| crystal | symmetry | method | result |
|---|---|---|---|
| Ni2CoCuIn2 | P3m1 | DFT-PBEsol | heat of formation 0.00 eV atom⁻¹ |
| HfSnSi$_{2}$O$_{8}$ | I-4m2 | DFT-PBEsol | Debye temperature (elastic) 604.7 K |
| Cd$_{2}$SnSiAs$_{4}$ | Fmm2 | DFT-PBEsol | average volume per atom 25.9 A^3/atom |
| Sn2S3Se | Pm | r2SCAN+D3(BJ) | average volume per atom 24.1 A^3/atom |